DFT results

- CsBeSbSiTe2 (space group P2221): HSE06+D3 magnetic moment per atom 0.00 μ_B/atom
- orthorhombic Cu6CsO8 (space group Immm, No. 71): r2SCAN (remark: the magnetic order is undecided) magnetic moment per atom 0.00 μ_B/atom
- rhombohedral Mg2BaLi2GeTe2 (space group R-3m, No. 166): r2SCAN+rVV10 magnetic moment per atom 0.00 μ_B/atom
- tetragonal Ir4ScLiSi4 (space group P4/mmm, No. 123): PBEsol magnetic moment per atom 0.00 μ_B/atom